DFT results

Calculations on AlHF4 [P21/c, #14] with DFT-r2SCAN yield a bulk modulus B_0 of 31 GPa. With DFT-r2SCAN, we obtain for NiGa2 intermetallic [Fm-3m, #225] (NSP calculation) a bulk modulus B_0 of 123 GPa. With DFT-r2SCAN, we obtain for LiCo(CO3)2 [P-31c] a bulk modulus B_0 of 92 GPa. Calculations on Pt2NiAl intermetallic [P4/mmm, #123] with DFT-PBE yield a bulk modulus B_0 of 208 GPa. With DFT-r2SCAN, we obtain for Heusler Pd2LiGe [Fm-3m, #225] a bulk modulus B_0 of 135 GPa. With DFT-PBE, we obtain for Y2Cu5Be12 intermetallic [Cm, #8] a bulk modulus B_0 of 112 GPa. Calculations on Pd2Ga [Pnma] with DFT-r2SCAN yield a bulk modulus B_0 of 165 GPa. With DFT-PBE, we obtain for Y3Pt4Ga4 [Immm] a bulk modulus B_0 of 116 GPa. Calculations on Mn2NiCuAs2 [P-4m2] with DFT-r2SCAN yield a bulk modulus B_0 of 113 GPa. Calculations on Si16Sb8As30Te9 [P-3, #147] (NSP calculation) with r2SCAN+rVV10 yield a bulk modulus B_0 of 31 GPa. With DFT-r2SCAN, we obtain for Sr2NiSi (strontium nickel silicide) [P63/mmc, #194] a bulk modulus B_0 of 26 GPa. With DFT-r2SCAN, we obtain for L21 InPt2Sc a bulk modulus B_0 of 158 GPa. Calculations on GdLuGa2Al4 intermetallic [P4/mmm, #123] with DFT-r2SCAN yield a bulk modulus B_0 of 79 GPa. With DFT-r2SCAN, we obtain for TiNa3OF5 [P21, #4] a bulk modulus B_0 of 52 GPa. With DFT-r2SCAN, we obtain for VRh intermetallic [P4/mmm, #123] a bulk modulus B_0 of 254 GPa. Calculations on Re2CoOs4Ir intermetallic [Amm2, #38] with DFT-r2SCAN yield a bulk modulus B_0 of 403 GPa.